Simulation summary

With RPBE-D3(0) on r2SCAN+rVV10 geometries, we obtain for free-standing porous graphene (ten atoms of two edge-sharing hexagons removed, all 8 rim atoms singly H-terminated) with one H2S molecule on it (remark: r2SCAN+rVV10 missed its lab check on the few such cases measured) a ΔE_ads in the physisorption well (negative when bound) of -0.305 eV.